Computed values

harmonic transition-state theory on r²SCAN+rVV10//rev-vdW-DF2 predicts that the reaction Ir(Me-amd)(CO)2* → Ir(CO)2* + Me-amd* on Ir(111) precovered with 11.2 Al per nm² (1.61 nm² cell, Me-amd: N,N'-dimethylacetamidinate) (remark: the same calculation in rev-vdW-DF2 missed its lab check on clean surfaces' barriers; the surface itself rearranges; the search may have missed a lower arrangement of the layer; may be too fast, as any rise to the separated fragments isn't counted) has a log10 of the reaction probability per collision from the gas (300 °C) of 0.0.

r²SCAN with half a core hole predicts that an O atom (neighbours Ga at 1.88 Å (which has 4 O), Ga at 2.01 Å (4 O), Zn at 2.07 Å (4 O), In at 2.24 Å (5 O); 2.52 Å from the defect) at an O vacancy (charge +2; the missing O was bonded to 2 Ga and 1 Zn; nearest metals Ga at 1.8 Å, Zn at 1.9 Å, Ga at 2.7 Å, Ga at 2.7 Å and Ga at 3.4 Å) in amorphous phase of In-Ga-Zn-O with 2:1:1 cation stoichiometry (broadening = 1 eV, energy calibrated to expt. ZnO peak) (remark: not checked against measurements; a learned potential made the glass) has a peak cross-section of the O K-edge absorption (1st of 2 peaks) of 1.38 Mb and a peak cross-section of the O K-edge absorption (2nd of 2 peaks) of 1.36 Mb.

HSE predicts that Ge on the P site (Ge_P) in zinc blende gallium phosphide (charge 0, spin 1/2, about C1 symmetry, nucleus: P with 4 Ga at 2.36 to 2.39 Å, 3.81 Å from the atom with the most spin) (remark: sensitive to the k-mesh) has a net spin on the atom (in its Voronoi cell) of 0.049 electrons, a net s spin on the atom (in its PAW sphere) of 0.002 electrons and a net p spin on the atom (in its PAW sphere) of 0.030 electrons.

r²SCAN + T-matrix and Boltzmann transport predicts that a Mg substitutional (Mg_C) in cubic diamond (carbon) (neutral defect with 2 unpaired electrons, concentration 1 × 10²⁰ cm⁻³, T = 300 K, RTA) (remark: this method missed its lab check; leaves out scattering by the defect's spin or reorientation; rough, as its spin state depends on the k-points; rough, as a distortion around the defect is nearly unstable; sensitive to a small gap between the defect's levels) has a phonon frequency (below which 50% of the heat is carried) of 14 THz and a phonon mean free path (below which 50% of the heat is carried) of 62 nm.